Calculated properties

1. α-cristobalite SiO2(101) surface with 4.9 single silanol groups per nm², band of the O-H stretch of weakly hydrogen-bonded OH bonded to Hf and Si (one mode per cell) at the reacting site after the step O-HfCl3* + MeOH → O-HfCl2(OMe)* + HCl (earlier: HfCl4 binds at O-H and loses Cl as HCl), cell covering 1.6 square nanometres: rev-vdW-DF2 (remark: not checked against measurements; the product may have lower forms) absolute IR intensity A per cell (E-field perpendicular to the surface) 2.2 km/mol